First-principles data

silica [Cc, no. 9] | r2SCAN+rVV10 | frequency of the lowest-lying optic mode at the zone centre: 50 cm^-1 | highest zone-centre vibrational frequency including the LO shift: 1283 cm^-1
Cd2Au2Cs [I4/mmm, no. 139] | r2SCAN+rVV10 | density: 9.24 g/cm^3 | E_hull (compound itself excluded from the hull): 44 meV atom⁻¹ | cohesion energy: 2.42 eV/atom | Fermi-level density of states: 0.32 per eV per atom